crystal  space group  system  theory  remark  result
4H-silicon carbide  P6$_3$mc  defect pair of Mg substituting for Si and the O interstitial, 4H phase, q = 0, C and Si lattice sites with 4 C–Si distances of 1.88–1.90 Å and 4 Si–C distances of 1.88–1.89 Å, respectively  DFT-r2SCAN  -  mean Bader charge on 2 Si atoms at 3.6 Å from the defect centre 2.75 e; mean Bader charge on 2 C atoms at 3.7 Å from the defect centre -2.74 e; atoms-in-molecules (AIM) charge of one silicon atom 3.9 Å from the defect's center 2.71 e; atoms-in-molecules (AIM) charge of one carbon atom 4.2 Å from the defect's center -2.68 e; atoms-in-molecules (AIM) charge of one carbon atom 4.3 Å from the defect's center -2.69 e
bare TiSi$_2$ (001) substrate (C54 phase)  -  surface Si atom (bonded to H, Si and 4 Ti; level with the adsorbate-free surface's top heavy atom) beside reacted H2Se (split into HSe (on Si and Ti) and H (on Si and Ti)), at a coverage of 0.64/nm²  r2SCAN on r2SCAN+rVV10 geometries  the thin slab distorts; the surface is metastable, as it has a lower form; other products may be lower  initial-state Bader charge of Si (no core hole) 0.01 e; Si Bader charge (core-hole state, incl. hole charge) -0.62 e
monoclinic ZrO2  P21/c  Si on Zr's site next to Ta on Zr's site, charge +1, atom: Si with 4 O at 1.64 to 1.71 Å, part of the defect  DFT-r2SCAN  -  ground-state partial charge on silicon from Bader analysis 3.16 e
Si(100)-(2×1) with one OH and one H coadsorbed on each dimer in a non-alternating arrangement along the row  -  surface Si atom (bonded to H and 2 Si, and to O of the adsorbate; 1.4 Å below the adsorbate-free surface's top heavy atom) beside reacted SOCl2 (split into Cl2S (with no bond to the surface) and O (on Si)), at a coverage of 0.85/nm²  r2SCAN on r2SCAN+rVV10 geometries  the surface is metastable, as it has a lower form; other products may be lower  initial-state Bader charge of Si (no core hole) 1.52 e; Si Bader charge (core-hole state, incl. hole charge) 0.47 e
OH-covered β-Ga$_2$O$_3$(010) (terminal hydroxyl density 5.8 nm⁻², bridging hydroxyl density 5.8 nm⁻²)  -  Si atom (in Cl5Si2; bonded to 2 Cl and Si, and to 2 O of the surface) of the adsorbed product of the step O-H* + Si2Cl6 → O-Si(SiCl3)Cl2* + HCl (SiCl3 = trichlorosilyl), at a coverage of 0.73/nm²  r2SCAN on r2SCAN+rVV10 geometries  the product may have lower forms  initial-state Bader charge of Si (no core hole) 2.56 e; Si Bader charge (core-hole state, incl. hole charge) 1.72 e; Bader electron gain ΔN of the adsorbate in response to core ionization (overestimates the transferred charge) 0.37
bare β-Si3N4(0001)  -  surface Si atom (bonded to 4 N; 0.2 Å below the adsorbate-free surface's top heavy atom) beside reacted SF6 (split into F2S (on N) and 4 × F (on Si)), coverage 0.67 per nm²  r2SCAN on r2SCAN+rVV10 geometries  the surface is metastable, as it has a lower form; other products may be lower  initial-state Bader charge of Si (no core hole) 3.09 e; Si Bader charge (core-hole state, incl. hole charge) 3.09 e
am-HfO$_2$ with a surface OH concentration of 6.7 per nm²  -  Si atom (bonded to 3 Cl and Si, and to 2 O of the surface) of intact adsorbed Si2Cl6, at a coverage of 0.84/nm²  r2SCAN on r2SCAN+rVV10 geometries  one small patch, and a learned potential made the glass; at best metastable, as a reacted form is lower  initial-state Bader charge of Si (no core hole) 2.56 e; Si Bader charge (core-hole state, incl. hole charge) 1.68 e; Bader electron gain ΔN of the adsorbate in response to core ionization (overestimates the transferred charge) 0.35
clean diamond C(100)(2×1), symmetric-dimer reconstruction  -  Si atom (in Cl3Si; bonded to 3 Cl, and to C of the surface) of reacted SiCl4 (split into Cl3Si (on C) and Cl (on C)), at a coverage of 0.99/nm²  r2SCAN on r2SCAN+rVV10 geometries  other products may be lower  initial-state Bader charge of Si (no core hole) 2.81 e; Si Bader charge (core-hole state, incl. hole charge) 2.01 e; Bader electron gain ΔN of the adsorbate in response to core ionization (overestimates the transferred charge) 0.76
bare Pt(111)  -  Si atom (in SiH; bonded to H, and to 3 Pt of the surface) of reacted SiH2I2 (split into SiH (on Pt), H (on Pt) and 2 × I (on Pt)), coverage 0.94 per nm²  r2SCAN on r2SCAN+rVV10 geometries  other products may be lower  initial-state Bader charge of Si (no core hole) 2.11 e; Si Bader charge (core-hole state, incl. hole charge) 0.76 e; Bader electron gain ΔN of the adsorbate in response to core ionization (overestimates the transferred charge) 2.03
hafnium diboride  P6/mmm  vacancy-mediated migration of Si, substitutional on the Hf site, paired with V_Hf  DFT-r2SCAN  -  QTAIM (Bader) net atomic charge of Si at the saddle point 0.52 e; magnetic moment of Si at the transition state 0 Bohr magnetons; relaxation volume at the saddle point 1.9 Å³; shortest Si-B interatomic distance at the saddle point 2.19 Å; shortest Si-Hf interatomic distance at the saddle point 2.55 Å
iridium monosilicide  Pnma  structure type MnP, cell edges c > a > b  DFT-r2SCAN  -  Bader charge of Si on the site beside 6 Ir and 2 Si 1.31 e; Bader charge of Ir on the site beside 6 Si and 2 Ir -1.31 e